DFT results

| Formula | Space group | Case | Method | Net magnetic moment [μB/atom] |
|---|---|---|---|---|
| MnBiO₄ | #141 | - | PBEsol+SOC | 0.33 |
| CsCuF₃(101) | #127 | 8.4 Å thick film | r²SCAN | 0.20 |